formula, method, smallest Ba-C interatomic distance to the leaving ligand in the reactant [Å], longest Ba-C bond length to the leaving ligand in the reactant [Å], sum of Wiberg-Mayer bond orders to the leaving ligand, atoms-in-molecules (AIM) charge on the leaving ligand in the reactant [e], "bond snapping energy (electronic, unrelaxed fragments) [kJ/mol]"
gas-phase reaction Ba(MeCp)2 → Ba(MeCp) + MeCp, PBE0-D3(BJ), 2.901, 2.950, 0.37, -0.73, 377